A (001) thin film of HfNb6Mo2 (about 9 Å thick, orientation given in the ordered crystal's axes, with tantalum in place of the outermost niobium) was studied in PBEsol, where its ⟨dNN⟩ equals 2.684 angstrom, its thickness d from the bottommost to the topmost atom equals 7.769 angstrom and its nearest-neighbor distance between a substituted site and the rest of the film equals 2.551 angstrom.
Within rVV10, TiPtS3Se (Cm) is found to have an atomic volume of 20.3 Å³/atom.
Within RS-DDH, a H-on-O substitution in cubic Y2O3 (site fraction 1/24) is found to have a calculated width of the largest electronic gap close to EF of 4.197 eV, a calculated occupied-unoccupied gap of 2.201 eV, a net spin magnetic moment per cell of 1 Bohr magnetons and a maximum site-projected spin moment of 0.054 Bohr magnetons. In the lab, undoped Y2O3 (Ia-3) shows a band gap of 5.5 eV.
A 2D form of SiAs was studied in r²SCAN, where its calculated width of the largest electronic gap close to EF equals 2.049 eV and its calculated occupied-unoccupied gap equals 2.049 eV.
Within r2SCAN+D3(BJ)-ATM, Au2In(101) surface (I4/mcm) (13.6 Å slab) is found to have a surface energy of 0.95 J m⁻².
Within vdW-DF3-opt2, Sc3Se (Cmcm) is found to have a calculated electronic band gap of 0.00 eV.
Within r2SCAN+D3(BJ)-ATM, an As-on-Se substitution (site 1 of 5) in HfSSe (P1) (site fraction 1/10) (remark: doubtful: it includes the strain energy of another functional's geometry) is found to have a ΔE_sub of 2.39 eV.
Within PBEsol, a Na-on-Nb substitution in NbPt2 (Immm) (site fraction 1/9) (remark: doubtful) is found to have a ΔE_sub of 3.28 eV.
CuInSn(101) surface (P4_2/mmc) (3.6 Å slab) was studied in MACE-MPA-0 (machine-learned potential), where its surface energy equals 0.50 J m⁻².
HfAuAl(11-20) surface (P-6m2) (11.0 Å slab) was studied in HSE06 (remark: doubtful: it includes the strain energy of another functional's geometry), where its surface energy equals 1.85 J m⁻².
SrAl2S4 (I422) was studied in SCAN, where its atomic volume equals 23.4 Å³/atom.
ZrSnS4(110) surface (Imma) (10.3 Å slab) was studied in optB88-vdW, where its surface energy equals 0.52 J m⁻².